gaseous AsH2(OiPr) (name: isopropoxyarsine) was studied in binary-encounter-Bethe (BEB) theory on Hartree-Fock orbitals with an ωB97M-V threshold (remark: not checked against measurements), where its peak total electron-impact ionization cross section equals 13.5 Å² and its electron energy at the peak of the ionization cross section equals 74 eV.

An Au substitutional (Au(Si)) in diamond cubic silicon (Fd-3m, no. 227) (energetically preferred configuration in each charge state) was studied in HSE06 (remark: the spin is unsure), where its relaxation volume (charge +1, Fermi level at the valence band top) equals 2.5 Å³, its relaxation volume (charge +1, Fermi level at the conduction band bottom) equals -0.3 Å³, its slope of the formation energy with tensile biaxial strain in the (001) plane (charge +1, Fermi level at the valence band top, minimum over orientations) equals -103 meV/%, its slope of the formation energy with tensile biaxial strain in the (001) plane (charge +1, Fermi level at the valence band top, maximum over orientations) equals 149 meV/%, its slope of the formation energy with tensile strain under uniaxial stress along [110] (charge +1, Fermi level at the valence band top, minimum over orientations) equals -48 meV/% and its slope of the formation energy with tensile strain under uniaxial stress along [110] (charge +1, Fermi level at the valence band top, maximum over orientations) equals 70 meV/%.

polar orthorhombic Pca2₁ HfO₂ with an O vacancy at the 180° domain wall on (010) (tetragonal order parameter of equal sign on both sides, polar layers in registry, charge q = +1, defect at (0.25, 0.75, 0.25) referred to the nonpolar parent cell, O site (CN 3), 53 Å² of wall per defect) was studied in r²SCAN on r²SCAN+rVV10 geometries (remark: not checked against measurements; uncorrected for its images' field, which can attract the wall), where its size of its energy difference between the two domains equals 0.007 eV.

Within B2GP-PLYP-D3(BJ)//ωB97X-D3(BJ), the gas-phase ion-pair formation e⁻ + MoCl2Br2 → MoCl2Br⁺ + Br⁻ + e⁻ (remark: not checked against measurements) is found to have a thermochemical threshold energy at 0 K of 8.47 eV.

A C atom (bonded to H and 2 C; one of 5 alike) of intact adsorbed PhSH on Mo(110) surface with a 1/2 ML (2×1) oxygen overlayer in threefold sites (adsorbate coverage of 0.89 per nm²) was studied in r²SCAN ΔSCF on r²SCAN+rVV10 geometries (remark: not checked against measurements), where its core-level C 1s binding-energy shift (relative to C bonded to H and 2 C in gaseous PhSH, 1.39 and 1.39 Å from its heavy neighbours, after adding the adsorbate-free surface's work function) equals -0.83 eV, its initial-state part of the C 1s shift (relative to C bonded to H and 2 C in gaseous PhSH, 1.39 and 1.39 Å from its heavy neighbours, after adding the adsorbate-free surface's work function) equals 1.18 eV and its final-state (screening) part of the C 1s shift (relative to C bonded to H and 2 C in gaseous PhSH, 1.39 and 1.39 Å from its heavy neighbours, after adding the adsorbate-free surface's work function) equals -2.01 eV.

H2 adsorbed on a full inhibitor layer of trimethoxy(propyl)silane (bound by Si(nPr)(OMe)3 + H* → SiC5H13O2* + CH4O; 2.0 per nm²) on OH-terminated amorphous TiO₂ (4.1 OH nm⁻²) (surface cell area 1.46 nm², p = 10 Pa) was studied in transition-state theory on optB88-vdW//r²SCAN+rVV10 (remark: r2SCAN+rVV10 missed its lab check on layers' densities and losses; one patch of a glass that a learned potential made), where its log10 of the equilibrium fractional coverage by the intact molecule, ignoring reactions (250 °C) equals -8.9.

Zn-Zr co-doped wurtzite AlN with 16.7% Zn and 16.7% Zr on the cation sites ((0001) film, -1% epitaxial strain, one Al₃₂Zn₈Zr₈N₄₈ SQS supercell) was studied in r²SCAN+rVV10 (remark: not checked against measurements), where its static permittivity perpendicular to c (at fixed strain) equals 9.98 and its static permittivity along c (at fixed strain) equals 13.32.

A Zn atom (bonded to 4 O; 3.23 Å from the defect) at an O vacancy holding one H (charge +1; as H on metal; the missing O was bonded to 2 In and 1 Ga; nearest metals Ga at 1.8 Å, In at 2.3 Å, In at 2.4 Å, Ga at 3.3 Å and Zn at 3.4 Å) in amorphous InGaZnO4 of low density (4.75 g/cm³) was studied in r2SCAN (remark: such values missed their lab check; a learned potential made the glass), where its quadrupole coupling C_Q of ⁶⁷Zn equals 21.4 MHz and its field-gradient asymmetry η equals 0.60.

thermal ALD of Rh on Rh(111) using sequential pulses of Rh(C₂H₄)₂(acac), O₂ and H₂ (doses: 10 Pa for 2 s then 100 Pa for 10 s then 100 Pa for 10 s, with 5 s purges, acac: acetylacetonate) was studied in a mean-field microkinetic model on rev-vdW-DF2 (worse than guessing on published processes) (remark: this model missed its lab check; the model has no sink for the precursor's carbon, so any that stays limits growth; self-limited growth), where its net Rh growth per cycle (100 °C) equals 1.4 atoms/nm², its net Rh growth per cycle (200 °C) equals 1.6 atoms/nm², its net Rh growth per cycle (300 °C) equals 2.0 atoms/nm² and its net Rh growth per cycle (400 °C) equals 2.4 atoms/nm².

splitting of chemisorbed SiF₃ into adsorbed SiF₂ and a fluorine adatom on Si-terminated TaSi₂(10-12) was studied in r²SCAN+rVV10//rev-vdW-DF2 (remark: not checked against measurements), where its reaction energy (each species adsorbed separately) equals 0.50 eV.

Within r²SCAN+rVV10, one N2 molecule in non-crystalline SiOCN with 11 atom % H (represented by Si₄₀O₄₀N₁₈C₁₀H₁₄) (at one cell's bottleneck, in a ring of 7 Si, 2 N and 5 O atoms, centred 1.76 Å from the nearest atom of the undisturbed glass, closest contact N to O 2.38 Å, at the transition state) (remark: the glass is a bond-switching model; for the intact gas, which may also react with the glass) is found to have a Bader charge of the molecule of -0.04 e, a bond length in the molecule of 1.112 Å, a largest displacement of an atom of the glass of 1.42 Å and a strain energy of the glass of 0.96 eV.

the gas-phase ion-pair formation e⁻ + CFClBr → CClBr⁺ + F⁻ + e⁻ was studied in r²SCAN-D4//ωB97X-D3(BJ) (remark: not checked against measurements), where its thermochemical threshold energy at 0 K equals 9.85 eV.

Within optB88-vdW//rev-vdW-DF2, F adlayer on the mixed N/Ti-terminated TiN(100) surface (cell cross-section 1.07 nm^2) (remark: not checked against measurements; the surface itself rearranges; at best metastable in rev-vdW-DF2; may be far too high, as forms that rebuild the surface were set aside) is found to have a mean formation energy per adsorbate (16.8 per nm², against F2(g)) of -3.44 eV.

Cl on Te's site in ZnTe (F-43m) was studied in r²SCAN+rVV10 with HSE06 band edges (remark: a further charge may be stable; this method missed its lab check), where its highest stable charge equals 1 e and its lowest stable charge equals -1 e.

Within RPBE ΔSCF on r²SCAN+rVV10 geometries, a Cl atom (bonded to 3 Co of the surface) of reacted ClF3 (split into Cl (on Co) and 3 × F (on Co)) on clean (0001) surface of cobalt (adsorbate coverage of 1.19 per nm²) (remark: its lab check passed, but had no case like this; other products may be lower) is found to have a core-level Cl 2p3/2 binding energy (from the Fermi level, calibrated to one measured line) of 198.62 eV.

Within a collision-limit estimate on r²SCAN-D4//PBE0-D3(BJ), the gas-phase reaction Ti(NMe2)3(Me-amd) → Ti(NMe2)3 + Me-amd (Me-amd: N,N'-dimethylacetamidinato) (remark: not checked against measurements) is found to have a log10 of an upper bound on the high-pressure rate constant in s⁻¹ (200 °C) of -20.5, a log10 of an upper bound on the high-pressure rate constant in s⁻¹ (300 °C) of -13.4 and a log10 of an upper bound on the high-pressure rate constant in s⁻¹ (400 °C) of -8.4.

SiGe:Sb (F-43m, N_Sb = 8.7×10²⁰ cm⁻³, 3.7% of Si sites) (ordered-alloy model without spin-orbit coupling, periodic arrangement of neutral dopant atoms, undoped bulk r2SCAN cell dimensions) was studied in r2SCAN (remark: not checked against measurements), where its band velocity relative to the undoped band's (corrected for the array's band folding, at the Fermi surface) equals 1, its spectral weight kept by the unfolded band (at the Fermi surface) equals 99 %, its share of the band on Sb (at the Fermi surface) equals 4.9 % and its share of the band on the replaced atom before doping (at the Fermi surface) equals 1.7 %.

Within HSE06, Pd on Pt's site beside a vacancy of Se in free-standing monolayer 1T-PtSe2 (remark: such values missed their lab check) is found to have a transition level above valence band (-1/-2) of 2.33 eV, a transition level below conduction band (-1/-2) of -0.35 eV and a transition level relative to the vacuum level (-1/-2) of -3.80 eV.

the N_O defect in a-In-Zn-O (In/Zn = 1/2) (in place of an O atom that was bonded to Zn at 1.95 and 1.98 Å and In at 2.17 and 2.28 Å, Fermi level at the bottom of the conduction band, with 1/2 N₂ and 1/2 O₂ as references) was studied in DD-PBE0 (remark: a learned potential made the glass; not checked against measurements, and a related check on crystals missed; a single hole may be bound too weakly; one site in one model), where its formation energy (charge 0) equals 4.78 eV.

Within LAK with a full core hole on r²SCAN geometries, an O atom (neighbours In at 2.08 Å (which has 4 O), In at 2.09 Å (5 O), In at 2.63 Å (6 O); 3.28 Å from the defect) at an O vacancy (charge 0; the missing O was bonded to 3 In and 1 Ga; nearest metals In at 1.9 Å, In at 2.2 Å, In at 2.5 Å, Ga at 3.1 Å and Ga at 3.5 Å) in amorphous indium-gallium oxide (3:1 In:Ga) (smeared by 1 eV, energy axis anchored to the peak position measured for ZnO) (remark: such values missed their lab check; a learned potential made the glass; it may ionize in a larger cell; includes a lasting rearrangement of the glass) is found to have an onset of the O K-edge absorption (where the cross-section reaches 0.25 Mb) of 529.79 eV, a centroid of the O K-edge absorption (over 528 to 548 eV) of 537.96 eV, a peak energy of the O K-edge absorption (1st of 3 peaks) of 532.9 eV, a peak energy of the O K-edge absorption (2nd of 3 peaks) of 537.5 eV and a peak energy of the O K-edge absorption (3rd of 3 peaks) of 542.6 eV.

the dissociative attachment of a free electron to MoCl₂(OH) (gas phase, products MoCl(OH)⁻ and Cl) was studied in CCSD(T)//ωB97X-D3(BJ) (remark: not checked against measurements), where its thermochemical threshold energy at 0 K equals 2.57 eV.

the reaction 1/2 [RhCl(PF3)2]2(g) + SiHCl3(g) + 3/2 H2(g) → RhSi(s) + 2 PF3(g) + 4 HCl(g) was studied in r²SCAN+rVV10//rev-vdW-DF2 (remark: this method missed its lab check, putting depositions too far uphill), where its electronic reaction energy equals 2.29 eV, its reaction free energy with each gas at 1 bar (200 °C) equals -0.05 eV, its reaction free energy with each gas at 1 bar (300 °C) equals -0.50 eV and its reaction free energy with each gas at 1 bar (400 °C) equals -0.95 eV.

Within r²SCAN+rVV10//rev-vdW-DF2, the loss of one H atom from adsorbed CH₃NH to the Ru(10-11) surface, leaving CH₂NH* and H* (remark: not checked against measurements) is found to have a reaction energy (each species adsorbed separately) of -0.65 eV.

Within r²SCAN on r²SCAN+rVV10 geometries, a Si atom (in C3H9O3Si; bonded to 3 O, and to O of the surface) of the adsorbed product of the step O-H* + SiPh(OMe)3 → O-Si(OMe)3* + C6H6 on hydroxylated α-cristobalite SiO₂(101) (single silanols, 4.9 OH/nm²) (adsorbate coverage of 0.61 per nm²) (remark: the product may have lower forms) is found to have a Bader charge of Si (ground state) of 3.21 e, a Bader charge of Si (with the core hole, counting its charge) of 3.45 e and an adsorbate's gain of Bader electrons with the core hole (which overstates the charge transfer) of 0.21.